Simulation summary

| Formula | System | Theory | Remark | ETS − EIS without zero-point energy [eV] |
|---|---|---|---|---|
| outward diffusion of F at the Si-terminated C54-TiSi2(111) surface | axes a < b < c, the most weakly bound atom of an adsorbed layer of 4.4 F atoms/nm² (3 per cell), with the others left on the surface, from its most stable site up to 2.15 Å deep to that on the surface | BEEF-vdW on rescaled rev-vdW-DF2 geometries | not checked against measurements; the clean surface is partly reconstructed; a lower route may have been missed; the saddle leads to a state with another adatom moved; not the effective barrier, as the route passes a lower minimum that would trap the atom | 0.01 |